Simulation summary

[DFT-r2SCAN] molybdenum (space group Im-3m), Cu-Cl complex formed by replacing two Mo atoms with one Cu and one Cl, cell with 108 lattice sites, actual separation 4.12 Å, nominal site separation 4.46 Å, 3 mutual host neighbours: shortest Cl-Mo distance = 2.49 Å, displacement of Cl off the lattice site = 0.47 Å
[DFT-r2SCAN] molybdenum disilicide (space group I4/mmm), Cl_i center, lowest-energy site, Cl coordinated by 2 Mo and 6 Si: shortest Cl-Mo distance = 2.18 Å, shortest Cl-Si distance = 2.21 Å, distance of Cl from the nearest ideal Si site = 1.65 Å